First-principles data

1. KZn(CO3)F (P-6c2): r2SCAN meta-GGA average electron effective mass 0.60 m_0
2. caesium tetrabromozincate (P21/m, #11): r²SCAN+rVV10 average electron effective mass 0.40 m_0
3. dibismuth tritelluride (Fmm2, #42): r²SCAN+rVV10 average electron effective mass 0.14 m_0; vs measured: Bi2Te3 (tetradymite, R-3m): electron mass 0.58 m_e (density-of-states)
4. AlLaBa2S5 (Cmc21, #36): r²SCAN+rVV10 average electron effective mass 0.56 m_0
5. AgPSe4 (C2/c, #15): r²SCAN+rVV10 average electron effective mass 1.20 m_0
6. VTiAc2O6 (P21/c, #14): r²SCAN+U average electron effective mass 1.60 m_0
7. YScAs2O8 (I-4m2, #119): r2SCAN meta-GGA average electron effective mass 0.61 m_0
8. RhCu2TeO6 (P-1, #2): r2SCAN meta-GGA average electron effective mass 4.60 m_0
9. Ni5O8 (R-3m, #166): r²SCAN+U average electron effective mass 1.20 m_0
10. C36H30Ge2O2 (P-1, #2): r²SCAN+rVV10 average electron effective mass 3.90 m_0
11. C6H8Cl2N2O2Zn (Pc, #7): r²SCAN+rVV10 average electron effective mass 11.00 m_0
12. Cd2Tl3F7 (I4/mmm, #139): r2SCAN meta-GGA average electron effective mass 0.82 m_0